Computed values

* hydroxylated monoclinic HfO2(001), with 7.6 bridging OH per nm², then modified (added HF: 5.7 per nm²), recoil ejection of HfF from the surface, Hf at z_top − 1.93 Å (z_top = highest atom), HfF kicked as one unit along the outward normal, bonded to the surface via 5 Hf-O and 1 Hf-F, A = 1.06 nm², T = 0 K: r2SCAN molecular dynamics (remark: not checked against measurements; may be off, as the trajectory didn't conserve energy well; it's so stretched that it may come apart) estimated outward kinetic energy of the ejected HfF2(OH)2(OH2) after a recoil of 13.02 eV 0.11 eV